compound & case & theory & remark & reaction energy for dissociation at 0 K [eV] \\
\hline
gas-phase dissociation n-C3F7⁺ → C2F5 + CF2⁺ & parent molecule: heptafluoropropyl radical & ωB97M-V//ωB97X-D3(BJ) & not checked against measurements & 4.57 \\
gas-phase dissociation Mo(CO)4(CNMe)⁺ → Mo(CO)3(CNMe)⁺ + CO & CNMe: methyl isocyanide & ωB97M-V//ωB97X-D3(BJ) & not checked against measurements; far from the other functionals & 1.37 \\
the gas-phase dissociation Hacnac⁺ → CH3NHC(CH3)CHCO⁺ + CH3 & parent molecule: 4-methylamino-3-penten-2-one & ωB97M-V//ωB97X-D3(BJ) & not checked against measurements & 1.50 \\
RhF(OH)⁺ → F⁺ + Rh(OH) in the gas phase & - & ωB97M-V//ωB97X-D3(BJ) & not checked against measurements & 11.82 \\
H⁻ formation from gas-phase TaH$_{2}$Cl$_{3}$⁻ by neutral loss of TaHCl$_{3}$ & - & ωB97M-V//ωB97X-D3(BJ) & not checked against measurements & 3.66 \\
unimolecular decomposition of the free PI$_{2}$ cation to I + PI⁺ & - & ωB97M-V//ωB97X-D3(BJ) & not checked against measurements & 2.42 \\
removal of one neutral bromine atom from gaseous SbClBr⁻ to leave SbCl⁻ & - & ωB97M-V//ωB97X-D3(BJ) & not checked against measurements; a ground state's spin is unsure & 2.94 \\
removal of one neutral hydrogen atom from gaseous ZrHCl⁻ to leave ZrCl⁻ & - & ωB97M-V//ωB97X-D3(BJ) & not checked against measurements & 3.12 \\
gas-phase dissociation CF2Cl2⁻ (much stretched) → CFCl2⁻ + F & - & ωB97M-V//ωB97X-D3(BJ) & not checked against measurements & 3.50 \\
the gas-phase dissociation GeF2(NH2)2⁺ → GeF(NH2)2⁺ + F & - & ωB97M-V//ωB97X-D3(BJ) & not checked against measurements & 2.70 \\
C$_{2}$H$_{5}$⁺ → H⁺ + CH$_{3}$CH in the gas phase & parent molecule: ethyl radical & ωB97M-V//ωB97X-D3(BJ) & not checked against measurements; a ground state's spin is unsure & 10.05 \\
the gas-phase dissociation PbF4⁻ → PbF3⁻ + F & - & ωB97M-V//ωB97X-D3(BJ) & not checked against measurements & 2.06 \\
Ba⁺ + H dissociation channel of isolated BaH⁺ & - & ωB97M-V//ωB97X-D3(BJ) & not checked against measurements & 2.58 \\
gas-phase dissociation MoOCl(OtBu)⁻ → MoCl(OtBu) + O⁻ & - & ωB97M-V//ωB97X-D3(BJ) & not checked against measurements & 6.76 \\
removal of one neutral chlorine atom from gaseous ZrClBr$_{3}$⁻ to leave ZrBr$_{3}$⁻ & - & ωB97M-V//ωB97X-D3(BJ) & not checked against measurements; a ground state's spin is unsure & 5.15 \\
cleavage of free MoBr2(CO)2⁺ into MoBr(CO)2 and Br with the charge retained on the Br fragment & - & ωB97M-V//ωB97X-D3(BJ) & not checked against measurements; a ground state's spin is unsure & 6.79 \\